Hartree-Fock gives MgVSe2 [C2/m, no. 12] a magnetic moment of 0.00 μB/atom.
r²SCAN gives Eu3HgSTe3 [R3m, no. 160] (biaxial ε∥ = +3%, (11-20) plane) a magnetic moment of 2.62 μB/atom.
LDA+U gives Cu2MnCl4 [I-4] a magnetic moment of 0.71 μB/atom.
GGA-PBEsol predicts that Gd2SbO2 [I4/mmm, no. 139] (cell parameters taken from Sc2SbO2) has a magnetic moment of 2.78 μB/atom.
LDA predicts that La2NiVO6 [R-3, no. 148] (at 1.5 GPa) has a magnetic moment of 0.10 μB/atom.
r²SCAN gives A-site-ordered spinel CuInCr4Se8 (moments aligned ↑↑↓↓) a magnetic moment of 0.00 μB/atom.
TPSS predicts that Rb3MnO4 [I-42m] has a magnetic moment of 0.25 μB/atom.
HSE predicts that hexagonal Laves phase Mn2Co3Ge [P63/mmc] (-1.5% biaxial strain in the (11-20) plane) has a magnetic moment of 2.23 μB/atom.
GGA-PBEsol predicts that NiAsO2 [P1, no. 1] (FM ordering) has a magnetic moment of 0.14 μB/atom.
r²SCAN predicts that TiCoCuIr [F-43m] (remark: doubtful) has a magnetic moment of 0.31 μB/atom.
mBEEF gives YCr2Ge2 [I4/mmm] a magnetic moment of 0.00 μB/atom.
GGA-PBE predicts that Nb4Mn4As7 [Fmm2, no. 42] has a magnetic moment of 0.19 μB/atom.
r²SCAN predicts that BaCoSe2O8 [R-3, no. 148] (magnetic ordering: UUD) has a magnetic moment of 0.08 μB/atom.
GGA-PBEsol predicts that GdCoPbSi2 [Ama2] has a magnetic moment of 1.38 μB/atom.
MS0 gives Fe7Ir [I4/mmm, no. 139] a magnetic moment of 2.18 μB/atom.
PBEsol+U gives Sr2CrSbO6 [C2/m] (spins parallel) a magnetic moment of 0.30 μB/atom.